Formula  Case  Method  Remark  ΔE_sub of Ru relative to the most stable Ru state there [eV]  Energy of the Ru_Rh–V_Rh pair relative to the most stable Ru state there [eV]
Ru diffusion along the fcc Rh Σ3[1-10](111) STGB  -  DFT-r2SCAN  this method missed its lab check  0.00  1.58
Ru diffusion along the coincidence interface of Rh(111) with Ta-terminated WC-type TaN(0001)  matched at 16:13 surface cells, rotated by 13.9°, TaN strained by 1.5% and 1.5%  DFT-PBEsol  the same calculation in r2SCAN missed its lab check; an idealized interface  0.00  1.42